Simulation summary

MgGa6Sn2 [C2/m] / DFT-r2SCAN / absorption cross section per unit volume of a small sphere in water from 400 to 700 nm: 4.3 μm²/μm³ / absorption cross section per unit volume of a small sphere in water from 700 to 1350 nm: 1.1 μm²/μm³
Nb7Zn6 [R-3m] / DFT-r2SCAN / absorption cross section per unit volume of a small sphere in water from 400 to 700 nm: 11 μm²/μm³ / absorption cross section per unit volume of a small sphere in water from 700 to 1350 nm: 3.6 μm²/μm³